Calculated properties

crystal, symmetry, system, functional, result
Sc2Mg2CuAgAu2, P-4m2, "(001) surface, ending in half a plane of AgAu over ScMg", r2SCAN, surface energy 1.39 J/m2
B3 BeSe, -, "(110) surface plane, BeSe termination above BeSe, from the bulk band edges", r2SCAN, ionization energy 6.18 eV
rhombohedral Ge4P3, "R-3m, no. 166", -, r2SCAN+rVV10, energy of formation 0.10 eV/atom
TaAs2, C2/m, "(20-1) surface, ending in As over As and Ta", r2SCAN, surface energy 1.18 J/m2